Calculated properties

Task: estimate the r²SCAN+U result for Ti9W2O24 (#21).
Answer: volume 12.0 Å³/atom

Task: estimate the r2SCAN meta-GGA result for a (20-1)-oriented TlCuMg17Cd5S24 surface (#1).
Answer: surface energy 0.61 J/m2

Q: What does r²SCAN+rVV10 give for a (0001)-oriented CaY2Te4 surface (#166)?
A: The surface energy is 0.13 J/m2.

Task: estimate the a fit to the RPA's screening (on r²SCAN's bands) result for Cd2GeSiP4 (I-4).
Answer: inverse range of the screening 1.24 Å⁻¹